Calculated properties

When the reaction O-SiH2(SiH3)* + NH3 → O-SiH2(NH2)* + SiH4 (co-reactant's ligand exchange; following O-H* + Si3H8 → O-SiH2(SiH3)* + SiH4; the grafted Si is bonded to one O of the surface) on SiO2(101) (α-cristobalite, 4.9 single silanols/nm²) (slab area 1.63 nm² per cell) is calculated with HSE06-D3(BJ)//r2SCAN+rVV10 (remark: r2SCAN+rVV10 missed its lab check on barriers; a higher saddle may lie on the way), the activation barrier (from the adsorbed state) is 1.58 eV, the transition-state energy (relative to the separated reactants) is 0.82 eV and the reverse barrier (from the adsorbed products) is 1.61 eV.